Computed values

formula  space group  case  theory  remark  result
inward diffusion of N at the W(110) surface  -  1.8 N atoms/nm², from its most stable site up to 2.15 Å deep to that 2.15 to 4.3 Å deep  RPBE + harmonic transition-state theory on rescaled rev-vdW-DF2 geometries and vibrations  -  log₁₀ rate constant (s⁻¹) at 200 °C -4.7; log₁₀ rate constant (s⁻¹) at 300 °C -1.6; log₁₀ rate constant (s⁻¹) at 400 °C 0.5
gas-phase dissociation CHF2CF2CH2F⁻ (in loosely held pieces) → CHF2CF2 + CH2F⁻  -  parent molecule: 1,1,2,2,3-pentafluoropropane  ωB97M-V//ωB97X-D3(BJ)  not checked against measurements; the ion is at best metastable  energy of dissociation at 0 K 3.82 eV
single gas-phase pair of neutral N and Rh atoms  -  lowest state found, V(r)/(Z_1Z_2e²/4πε_0r)  scalar-relativistic r2SCAN  not checked against measurements  interatomic screening function at 0.45 Å separation 0.0858; interatomic screening function at 0.5 Å separation 0.0709; interatomic screening function at 0.6 Å separation 0.0470; interatomic screening function at 0.7 Å separation 0.0296; interatomic screening function at 0.8 Å separation 0.0183; interatomic screening function at 0.9 Å separation 0.0110
fcc-Rh(111)/bcc-W(110)/fcc-Rh(111) double interface enclosing 7 atomic planes of W  -  layers named in order from the bottom, domain matching 6:5:6 in surface cells, strain within 2.6%, close-packed rows offset in azimuth by 19° then 19° relative to the preceding layer, one lead twinned relative to the other  LAK + Landauer transport  the same calculation in r2SCAN missed its lab check on sharp joins of pure metals; an idealized interface  area-normalized resistance 2.62 fΩ m²; average reflection probability R 85.5 %; area-normalized Landauer conductance 0.3268 ×10¹⁵ S/m²
amorphous HfO2 with 6.7 OH/nm²  -  reaction Hf(NMe2)4 → HfC8H24N4(H)* (in which the surface's O-H bond parts, with what it took from the surface in brackets; Hf(NMe2)4 = tetrakis(dimethylamido)hafnium) at a full inhibitor layer of methoxytrimethylsilane (bound by SiMe3(OMe) + H* → SiC3H9* + CH4O; 2.5 per nm²), slab cell with a surface area of 1.19 nm²  rev-vdW-DF2//r2SCAN+rVV10  not checked against measurements; a product has no bond to the surface, and might desorb; one patch of a glass that a learned potential made  ΔE_rxn (separated reactants → adsorbed products) -0.58 eV
TiCl4 adsorbed on bare Co(0001)  -  coverage 1.19 per nm², intact  r2SCAN+rVV10  -  E_def,surf 0.34 eV; molecular deformation energy on adsorption 3.33 eV; interaction energy (E_int) of the distorted fragments, adsorbate and surface -6.36 eV; ΔE_c,nl on adsorption (nonlocal dispersion term) -0.78 eV; change in zero-point energy upon adsorption 0.00 eV; maximum adsorbate vibrational wavenumber (harmonic approximation) 338 cm-1
gas-phase reaction cyclo[CH2CH2CH2CH2CH2CH2] → cyclo[CH2CH2CH2CH2CH2CH] + H  -  -  rev-vdW-DF2//PBE0-D3(BJ)  -  molar reaction enthalpy at 298 K 405.5 kJ/mol
a-InGaZnO (In:Ga:Zn = 1:1:2)  -  Zn atom (bonded to 4 O; 2.53 Å from the defect) at interstitial H (charge -1; as a hydroxyl; nearest metals Ga at 2.3 Å, Zn at 2.4 Å, Zn at 2.5 Å, Zn at 2.5 Å and In at 3.1 Å)  LAK on r2SCAN geometries  such values missed their lab check; a learned potential made the glass; it may ionize in a larger cell; metals trap two of the electrons, and in HSE06 such forms are almost never as stable as charge +1; the sign means little, as η is near 1  nuclear quadrupole coupling constant C_Q of ⁶⁷Zn 35.8 MHz
gas-phase ion-pair formation e⁻ + SnMe2Cl2 → SnMeCl2⁻ + CH3⁺ + e⁻  -  -  PBE0-D3(BJ)//ωB97X-D3(BJ)  not checked against measurements  thermodynamic threshold energy at 0 K 9.78 eV
CH3CH2CHC on the Sc/Si-terminated ScSi(010) surface (c < a < b setting)  -  -  RPBE//rev-vdW-DF2  the same calculation in rev-vdW-DF2 missed its lab check; the program warned about an electronic state  energy of formation from CH4(g) and H2(g) 4.66 eV
H-loss channel forming C2F4⁻ in DEA to gaseous CHF2CF2  -  parent molecule: 1,1,2,2-tetrafluoroethyl radical  PBE0-D3(BJ)//ωB97X-D3(BJ)  not checked against measurements  thermodynamic threshold energy at 0 K 2.16 eV
a-InGaZnO (In:Ga:Zn = 3:1:1)  -  Ga atom (with a share of the trapped electrons; neighbours O at 1.87, 1.90 and 1.91 Å; nearest metal In at 2.73 Å; 1.7 Å from the defect) at an O vacancy (charge 0; the missing O was bonded to 2 In, 1 Ga and 1 Zn; nearest metals In at 1.4 Å, Ga at 1.7 Å, Zn at 2.5 Å, In at 2.5 Å and In at 3.7 Å)  r²SCAN  a learned potential made the glass  change in s-orbital occupation in the atomic sphere relative to the same atom in the defect-free structure 0.07
CHOH adsorbed on the Si-terminated NbSi2(10-12) surface  -  -  rev-vdW-DF2  this method missed its lab check; the surface itself rearranges  energy of formation from CH4(g), H2O(g) and H2(g) 1.39 eV
V_O in low-density a-InGaZnO4 (5.24 g/cm³)  -  -  DD-PBE0  a learned potential made the glass; not checked against measurements  spread (σ) between samples of the long-range migration energy barrier from the most stable site, charge +2 0.27 eV
clean Si(001)-2×1, with its top layer of Ge  -  reaction Pb (adatom) + Ge (top layer) → Pb (top layer) + Ge (adatom) (incorporation of an adatom), lateral cell size 2.36 nm²  r2SCAN+rVV10  -  mean length of the Pb atom's bonds to the host (as an adatom) 2.87 Å; mean length of the Pb atom's bonds to the host (in the top layer) 2.79 Å
the Σ59 (7-13)[11-2] symmetric tilt grain boundary in diamond-cubic Si  -  -  r²SCAN  not checked against measurements  work of separation 2.56 J/m2
a-InGaZnO (In:Ga:Zn = 2:3:1)  -  O atom (bonded to 1 In and 2 Ga at 1.81 to 2.12 Å), sample 1, generated by quenching, no defect introduced  r²SCAN  such values missed their lab check; a learned potential made the glass  ¹⁷O quadrupolar coupling constant C_Q 5.00 MHz; EFG asymmetry parameter η 0.55
polar orthorhombic O2Zr  -  Co interstitial defect  r2SCAN with HSE06 band edges  a lower state may be missing; less sure for a partly filled d or f shell; the carriers may be the host's own; a charge may not be stable; the host's gap may be too narrow  (+4/+3) charge transition level above the VBM 0.53 eV; (+4/+3) charge transition level below the CBM 4.96 eV
gas-phase reaction La(OiPr)3 → La(OH)(OiPr)2 + propene  -  -  transition-state theory on ωB97M-V//PBE0-D3(BJ)  not checked against measurements  log10 of the first-order rate coefficient at the high-pressure limit, in s⁻¹, at 200 °C -17.0; log10 of the first-order rate coefficient at the high-pressure limit, in s⁻¹, at 300 °C -11.7; log10 of the first-order rate coefficient at the high-pressure limit, in s⁻¹, at 400 °C -7.9
aqueous cleavage of the Ga-N bond of Ga(OH)2(H2O)-NHGa(OH)2(H2O) (a cluster model of GaN) by H2O2 (keeping its O-O bond)  -  1 M etchant, 3 more waters treated explicitly, bond from the metal to the incoming group forms first  LC-ωPBE-D3(BJ)/SMD//B3LYP-D4  this method missed its lab check; the metal has fewer neighbors than in many solids, so may react far more easily than its film; the metal may hold too few waters; ωB97M-V's barriers on metals are below measured ones; forms with a further bridge, which can be much lower, were left out  overall free-energy barrier ΔG‡ (25 °C, largest climb from the reactants or any earlier minimum) 78.0 kJ/mol; log10 of the reaction rate per bond in 1/s from the Eyring equation at 25 °C with 1 M etchant -0.9
In2O3 in the amorphous phase  -  O atom (bonded to 4 In; 2.93 Å from the defect) at interstitial H (charge -1; as H on metal; nearest metals In at 2.0 Å, In at 2.0 Å, In at 2.6 Å, In at 2.8 Å and In at 3.4 Å)  r²SCAN  such values missed their lab check; a learned potential made the glass; usually not the lowest form at this charge  ¹⁷O quadrupolar coupling constant C_Q -2.39 MHz; EFG asymmetry parameter η 0.34
tetragonal SrTiO3  I4/mcm  Cu on Ti's site, charge -1, spin 1, about C1 symmetry, nucleus: O with 1 Ti at 1.88 Å, 1 Cu at 1.99 Å and 3 Sr at 2.65 to 2.73 Å, 1.99 Å from the atom with the most spin, mean of 3 alike  PBEsol on HSE06 geometries  some of the distortion may be the host's own  isotropic ¹⁷O hyperfine constant A_iso -25.1 MHz; uniaxial hyperfine constant b of the oxygen-17 nucleus (A∥ = a + 2b) -10.6 MHz; nuclear quadrupole coupling constant of ¹⁷O -3.29 MHz; atomic spin population (Voronoi partitioning) 0.129 electrons
surface reaction CCHCHC_ads → CCHCC_ads + H_ads on single-crystal Rh(211)  -  -  r2SCAN+rVV10//rev-vdW-DF2  the same calculation in rev-vdW-DF2 missed its lab check; the slab's lower magnetic state isn't used  energy barrier for the surface reaction from the adsorbed initial state 1.22 eV
gaseous Ir(cyclo[C(CHCH3)CHCHCHCH])(chd)  -  chd: 1,3-cyclohexadiene  ωB97X-D3(BJ)  -  permanent electric dipole moment (μ) 0.80 D